First-principles data

| Compound | Symmetry | System | Theory | Remark | Result |
|---|---|---|---|---|---|
| [Ge(C6H4NO2)(OH)5]2− in water | - | octahedral, singlet, ligand bound by 1 carboxyl O; ligand, in any protonation state: picolinate | ωB97M-V/SMD//B3LYP-D4 with 12 explicit outer waters | - | net IAO charge on the outer-sphere waters -0.74 e |
| amorphous In-Ga-Zn oxide (In:Ga:Zn = 10:1:1) | - | O atom (bonded to 4 In at 2.12 to 2.48 Å), defect-free, quenched sample 6 | r2SCAN with semicore states | such values missed their lab check; a learned potential made the glass | ¹⁷O QCC (C_Q) 2.73 MHz |
| (Ga, Cl) co-doped rutile TiO2 with 1 Ga replacing Ti and 1 Cl replacing O in 16 formula units | - | lowest-energy configuration found, relaxed to zero stress, space group Cm | r2SCAN+rVV10 | not checked against measurements; the rutile cell can't hold a distortion that may lower it | normalised weight w_O at the valence band edge 0.94; fractional contribution of titanium to the conduction band edge 0.94; fractional contribution of oxygen to the conduction band edge 0.05 |
| a single Bi adatom on bare RuAl(110) | - | - | rev-vdW-DF2 | - | shortest interatomic distance to Ru at the top of the lowest hopping barrier 2.67 angstrom; z_TS − z_top(clean) for the lowest-barrier hop 2.22 angstrom; Bader partial charge at the lowest-barrier hop's transition state -0.07 e; magnitude of the adatom's Hirshfeld magnetic moment (spin only) at the easiest hop's transition state 0.00 Bohr magnetons |
| monoclinic HfO2 | - | complex formed by an In atom occupying a Hf lattice site and a Ti atom occupying a Hf lattice site, charge 0, spin 1/2, about C1 symmetry, nucleus: Hf with 7 O at 2.03 to 2.24 Å, 3.94 Å from the atom with the most spin | r2SCAN on HSE06 geometries | a lower, rearranged state exists | local spin population from Voronoi analysis -0.001 electrons |
| Al3Sc | Pm-3m | L1₂, equal biaxial tensile strain within (111), zero stress normal to the plane | RPBE | past the first instability in r2SCAN | in-plane Cauchy stress (σ_1 + σ_2)/2 under 24% biaxial strain 12.2 GPa; in-plane Cauchy stress (σ_1 + σ_2)/2 under 26% biaxial strain 11.7 GPa |
| 3C-SiC | F-43m | complex formed by a B atom occupying a C lattice site and a B atom occupying a C lattice site, 3C polytype, charge +1, spin 1/2, about Cs symmetry, nucleus: Si with 3 C at 1.88 to 1.89 Å and 1 B at 1.96 Å, 1.96 Å from the atom with the most spin, mean of 2 alike | r2SCAN on HSE06 geometries | probably depends on the cell's size; the isotropic part lacks core polarization | isotropic hyperfine interaction with the ²⁹Si nucleus 9.44 MHz; b(²⁹Si) (A∥ = a + 2b) -3.57 MHz |
| a single Ni adatom at an A step (with a square microfacet) of Pt(111) | - | - | GGA-PBEsol | - | first-neighbour Pt distance at the step foot 2.44 angstrom; QTAIM charge at the foot of the step 0.38 e; Hirshfeld local magnetic moment magnitude at the bottom of the step 0.85 Bohr magnetons |
| the reaction HCOOH* + Cl* → HCOO* + HCl* on Rh(211) precovered with 5.6 Cl per nm² | - | 1.07 nm² cell | rev-vdW-DF2 | this method missed its lab check on clean surfaces' barriers; the saddle has no imaginary mode on a rigid slab | activation barrier with respect to the separately adsorbed reactants 0.55 eV; reverse activation barrier from the separately adsorbed products 0.17 eV; change in apparent activation energy relative to the clean surface, both measured from the gas phase 1.04 eV |
| zinc-blende ZnTe | - | Sb atom occupying a Te lattice site, charge state -1 | r²SCAN | - | antimony–zinc distance for the 4 closest zinc neighbors 2.55 angstrom; Sb–Zn bond-stretching force constant (4 nearest Zn neighbours) 6.0 eV/Å² |
| amorphous SiO2 with 4.1 OH/nm² | - | band of the Si-O stretch of OH bonded to Hf and Si (one mode per cell) at the reacting site after the step (O)2HfCl2* + H2O → (O)2HfCl(OH)* + HCl (earlier: HfCl4 binds at O-H and loses Cl as HCl, then the grafted group loses Cl as HCl to another O-H), simulation cell of 1.5 nm² | HSE06-D3(BJ) | such values missed their lab check in r2SCAN+rVV10; one small patch, and a learned potential made the glass; the product may have lower forms | harmonic normal-mode frequency 832 cm-1 |
| diamond(100)-(2×1), with one H on each dimer atom, after adsorbing 2.0 O per nm² | - | reaction H2O(g) → O(surface) + H2(g), cell area 1.01 nm² | r2SCAN+rVV10 | this method missed its lab check on metals; a rebuilt layer, which a real surface needn't reach | average reaction energy from zero to this coverage 0.70 eV |
| the aqueous oxidation of the Si-Si bond of SiF-Si at a corner of a ten-atom cage cut from silicon and capped with H, as on a (111) face (a cluster model of silicon) by HO2⁻ | - | 3 further explicit waters, etchant at 1 mol/L, multistep oxidation | LC-ωPBE-D3(BJ)/SMD//B3LYP-D4 | this method missed its lab check; no saddle was found, so a constrained structure stands in for it | ΔG‡(TS1) vs. separated reactants (Si–O formation, 25 °C) 42.8 kJ mol⁻¹ |
| pristine monoclinic ZrO2(-111) | - | one impact of a neutral 25 eV Ar atom, along the surface normal, aiming point 0.1 Å from the uppermost Zr atom, trajectory missing O at the top by 1.71 Å and Zr 0.9 Å below the top by 0.10 Å, 0 K slab, at the instant of maximum force on the projectile | r²SCAN | not checked against measurements; one trajectory, not a mean | relative potential energy (reference: substrate at rest, projectile far from the surface) 18.16 eV |
| trisilylamine adsorbed on a free monolayer of WSe2 | - | 0.66 intact molecules per nm² | r2SCAN+rVV10 | - | shortest adsorbate-surface Si(ads)···Se(surf) contact (non-bonded) 4.01 angstrom |
| Ni(CO)4 adsorbed on Ni-terminated δ-Ni2Si(100) (axes b < a < c) precovered with 4.8 I per nm² | - | 1.05 nm² cell | rev-vdW-DF2 | this method missed its lab check on clean surfaces; the layer rearranges into a higher form than its reference, and a lower one may exist; it may split as it lands | E_ad (negative = bound) -2.00 eV |
| B1 MgO | - | complex formed by a F atom occupying an O lattice site and the Mg vacancy, charge 0, spin 1/2, about C4v symmetry, nucleus: Mg with 6 O at 2.01 to 2.23 Å, 2.23 Å from the atom with the most spin | PBEsol on HSE06 geometries | HSE06, which gave the structure, may spread the hole too far | ²⁵Mg nuclear quadrupole coupling constant 2.53 MHz; local spin population from Voronoi analysis 0.006 electrons |
| bixbyite In2O3 | Ia-3 | Mg on In's site next to Sn on In's site, in its lowest form at each charge | HSE | not checked against measurements | V_rel (q = 0) -6.5 Å^3; lower bound over defect orientations of the formation energy change per unit tensile biaxial strain in the (001) plane, defect charge 0 71 meV/%; (dE_f/dε_∥)_max over orientations, (001) biaxial strain, tension positive, q = 0 72 meV/%; lowest slope of formation energy vs. tensile strain among defect orientations, uniaxial stress along [110], charge 0 10 meV/%; strain sensitivity of the defect formation energy under [110] uniaxial tensile stress, signed maximum over orientations (q = 0) 39 meV/% |
| adsorbate-free β-Si3N4(0001) | - | C atom (bonded to O and Mo; C-O 1.15 Å, C-Mo 1.98 Å; one of 3 alike) of intact adsorbed Mo(CO)6, adsorption density 0.67 nm⁻² | r2SCAN ΔSCF on r2SCAN+rVV10 geometries | its lab check passed, but had no case like this; the surface is metastable, as it has a lower form; at best metastable, as a reacted form is lower | BE(C 1s) relative to E_vac of the surface prior to adsorption (single-line experimental calibration) 292.42 eV |
| CO on Al-terminated D0₂₃-ZrAl3(110) | - | - | detailed balance with unit sticking on r2SCAN+rVV10//rev-vdW-DF2 | the same calculation in rev-vdW-DF2 missed its lab check on binding energies | log10 of the desorption rate constant in s⁻¹ at 200 °C 5.0; log10 of the desorption rate constant in s⁻¹ at 300 °C 6.8; log10 of the desorption rate constant in s⁻¹ at 400 °C 8.1 |
| Ru(0001)-(1×1)-H with H in all fcc hollows | - | Al atom (bonded to 3 N, and to Ru of the surface) of intact adsorbed Al(NMe2)3, adsorption density 0.99 nm⁻² | r2SCAN on r2SCAN+rVV10 geometries | a bond of the surface opens | Al Bader charge (ground state) 2.37 e; net Bader charge of the core-ionized aluminum atom, core-hole charge included 2.29 e; gain in QTAIM electron population of the adsorbate due to the core hole (exaggerates the charge transfer) 1.00 |
| a 6-atom In cluster on Si(111), with one CH3 on each top Si atom | - | lowest form found, unreacted with the surface | HSE06+D3(BJ)//r2SCAN+rVV10 | the same calculation in r2SCAN+rVV10 missed its lab check | −E_form per atom of the adsorbed cluster, relative to isolated adatoms (positive = stable) 1.27 eV; mean adsorption energy per atom relative to free atoms (positive = exothermic) 1.65 eV; energy cost of dividing into two surface-bound clusters with 4 and 2 atoms 2.17 eV |
| indium gallium oxide (amorphous, 1 In per 2 Ga) | - | O atom (of those within 4 Å) whose 1s level changes most at an O vacancy (charge 0) | r²SCAN | such values missed their lab check; a learned potential made the glass; some sites may ionize in a larger cell; some sites include a lasting rearrangement of the glass | mean abs(C_Q) of ¹⁷O over 33 sites 4.67 MHz; ¹⁷O C_Q magnitude (min of 33 sites) 1.71 MHz; highest absolute value of C_Q(¹⁷O) across 33 sites 7.39 MHz; 1σ scatter of absolute ¹⁷O C_Q values over 33 sites 1.32 MHz; mean ¹⁷O abs(C_Q), 4 sites bonded to 3 Ga 5.51 MHz; mean absolute nuclear quadrupole coupling constant C_Q of oxygen-17 across the 9 sites bonded to 2 indium and 1 gallium neighbours 4.51 MHz |
| WC | P-6m2 | one added atom of silver, C-site kick-out, with the displaced C kept in the cell | r²SCAN | - | net Bader charge of silver -0.41 e; Ag site moment, m(Ag) 0 Bohr magnetons; trace of the relaxation volume tensor 19.7 Å^3; minimum Ag-C distance 2.02 angstrom; minimum Ag-W distance 2.34 angstrom |
| AlCl2 adsorbed on Al/Co-terminated CoAl(110) precovered with 5.5 P per nm² | - | 0.91 nm² cell | RPBE//rev-vdW-DF2 | the same calculation in rev-vdW-DF2 missed its lab check on clean surfaces; the program warned about an electronic state | formation energy with Al(s), HCl(g) and H2(g) as reference states -2.91 eV; ΔE_ads relative to the clean surface (positive = weaker adsorption) 0.21 eV |
| O vacancy near the interface in HfO2/SiO2/Si(001) | - | 1.8 Å into the amorphous HfO2 from interface 3, the second SiO2/HfO2 interface, bonded to 3 hafnium atoms | HSE | one site in one model; one charge is only metastable; the glass itself may hold the carrier; this method missed its lab check | +1/0 CTL with respect to the VBM of Si 1.21 eV; CTL (+1/0) depth below the Si CBM -0.09 eV; (+1/0) charge transition level above the a-HfO2 VBM 4.43 eV; trap depth below the conduction band of amorphous HfO2, +1/0 transition 1.12 eV; (+1/0) charge transition level above the a-SiO2 VBM 5.07 eV; trap depth below the conduction band of amorphous SiO2, +1/0 transition 2.40 eV |
| LiF(100) | - | reaction Li* + F* + Hacnac(g) → Li(acnac)* + HF(g) (acnac = 4-iminopent-2-en-2-olate) at a top Li atom (originally bonded to 5 F), 1.18 nm² cell | RPBE//r2SCAN+rVV10 | not checked against measurements | reaction energy of the ligand's uptake 1.81 eV |
| pristine p(2×2)-reconstructed Ge(100) with buckled dimers | - | N atom (in C6H18N3Zr; bonded to 2 C and Zr; one of 2 alike) of the adsorbed product of the step Zr(NMe2)4 → Zr(NMe2)3* + NMe2*, adsorption density 0.78 nm⁻² | r2SCAN+rVV10 | the product may have lower forms | r(N-C) 1.45 angstrom; r(N-Zr) 2.02 angstrom; height z (z = 0 at the top heavy atom of the adsorbate-free surface) 3.3 angstrom |
| the reaction SiH3CH3* → SiH2CH3* + H* on Si-terminated TaSi2(10-12) precovered with 7.9 Br per nm² | - | 1.53 nm² cell | r2SCAN+rVV10//rev-vdW-DF2 | the same calculation in rev-vdW-DF2 missed its lab check on clean surfaces' barriers; the surface itself rearranges; the layer rearranges into a higher form than its reference, and a lower one may exist; the layer has a lower arrangement that the search missed; may include a further rebuilding of the surface; only an estimate, as no saddle converged | reverse activation barrier from the separately adsorbed products 1.05 eV |
| bare wurtzite ZnO(10-10) | - | band of the Zn-O stretch of O bonded to Hf and three Zn (mixed with the motion of the slab's own bonds; one mode per cell) at the reacting site after the step HfCl4 → HfCl3* + Cl*, 1.3 nm² cell | rev-vdW-DF2 | such values missed their lab check in r2SCAN+rVV10; the product may have lower forms; less sure, as it couples to atoms that were held | harmonic normal-mode frequency 435 cm-1 |
| bare Mo(110) | - | one impact of a neutral 25 eV Xe atom, incident along the normal, on a line that passes 0.87 Å from Mo at the top and 0.84 Å from Mo 2.1 Å below the top, slab at 0 K, depths below the host's highest atom, negative above it | r2SCAN molecular dynamics | one trajectory, not a mean | PE gain (t = 463.6 fs) 5.92 eV |
| cubic CdTe | - | complex formed by an As atom occupying a Te lattice site and an interstitial H atom, minimum-energy configuration at every charge state | r²SCAN | not checked against measurements | V_rel (q = 0) 0.8 Å^3; formation energy sensitivity to equibiaxial tensile strain in the (001) plane for the defect with charge 0, ∂E_form/∂ε -1 meV/%; lowest slope of formation energy vs. tensile strain among defect orientations, uniaxial stress along [110], charge 0 -2 meV/%; strain sensitivity of the defect formation energy under [110] uniaxial tensile stress, signed maximum over orientations (q = 0) 1 meV/% |